DFT results

With r2SCAN, we obtain for Hf4Zr2Sn3N4 in P-6m2 a formation energy of -1.24 eV per atom. Calculations on YCuTe2 in P-3m1 with r2SCAN+rVV10 yield a formation energy of -0.98 eV per atom. Calculations on BaAg2GeS4 in I-42m with r2SCAN+rVV10 yield a formation energy of -0.94 eV per atom. With r2SCAN+rVV10, we obtain for HgSn15S16 in Cmc21 a formation energy of -0.48 eV per atom. With r2SCAN, we obtain for WO3 in P-3 a formation energy of -2.31 eV per atom. In the lab, WO3 (P21/c) shows a formation enthalpy of -201.45 kcal/mol (298 K, yellow form). With r2SCAN, we obtain for KTi8O8N4 in P-3m1 a formation energy of -2.65 eV per atom. Calculations on Re3TcC2 in Pmn21 with PBEsol yield a formation energy of -0.12 eV per atom. With r2SCAN, we obtain for Zr28Ti8In9Pb3C20Bi8As in P3m1 a formation energy of -0.73 eV per atom. Calculations on Cu13O12(O2) in P-1 with r2SCAN+U+rVV10 yield a formation energy of -0.74 eV per atom. Calculations on LaBi6SbS12 in P21/m with r2SCAN+rVV10 yield a formation energy of -0.68 eV per atom. With r2SCAN, we obtain for Zr2TeO6 in P21/c a formation energy of -2.83 eV per atom. Calculations on CsTaF6 in R-3m with r2SCAN yield a formation energy of -3.53 eV per atom. Calculations on Bi4Sc3InO16 in P2 with r2SCAN yield a formation energy of -1.93 eV per atom. Calculations on ordered LiIn0.5Ga0.5SiTeSe3 in P1 with r2SCAN+rVV10 yield a formation energy of -0.71 eV per atom. With r2SCAN, we obtain for Ta5AlC6 in C2/m a formation energy of -0.56 eV per atom. Calculations on nitratine (NaNO3) with r2SCAN+rVV10 yield a formation energy of -1.05 eV per atom. As measured, NaNO3 (R-3c) has a formation enthalpy of -467.85 kJ/mol (298 K). With r2SCAN, we obtain for Pt3In5 in I4/m a formation energy of -0.57 eV per atom. With PBEsol, we obtain for Ti9Pt7N2 in Pm-3m a formation energy of -1.06 eV per atom. With r2SCAN+rVV10, we obtain for Na2Li2Ru7Ga2Al6 in P4/nmm (no spin) a formation energy of -0.50 eV per atom. Calculations on RbGaC9Te2 in P21/c with r2SCAN+rVV10 yield a formation energy of -0.22 eV per atom. Calculations on SrRhGaGe in Pnma (no spin) with r2SCAN yield a formation energy of -0.66 eV per atom. With HSE06, we obtain for Ca7La16BeSn8O48 in P1 a formation energy of -2.88 eV per atom. Calculations on Mg36Hf4BiN3 in P-3m1 with r2SCAN yield a formation energy of -0.25 eV per atom. With r2SCAN+D4, we obtain for LiBiSI2 in P3m1 a formation energy of -0.80 eV per atom.